monoclinic Bi4AlGaCs4 [P21/m], element: Cs
functional: r²SCAN, harmonic
square root of the one-axis MSD of cesium atoms at 298 K calculated with the r²SCAN functional: 0.203 Å